Calculated properties

α-Zn2P2O7
functional: r2SCAN meta-GGA
energy separation between the two highest valence bands: 0.05 eV

CaB4O7 in Pmn21
functional: r2SCAN meta-GGA
energy separation between the two highest valence bands: 0.00 eV